Computed values

The recoil ejection of H2O from the surface of hydroxylated monoclinic HfO2(-111), with 2.3 terminal OH, 2.3 bridging OH and 2.3 H2O per nm² (T = 0 K, supercell area 1.31 nm², outward normal recoil of the whole H₂O species, with its O atom 0.25 Å deeper than the topmost atom and 1 O–Hf bond to the surface) was studied in RPBE on r2SCAN geometries (remark: not checked against measurements), where its frozen-atom removal energy (to take neutral H2O far away with every atom frozen) equals 1.03 eV.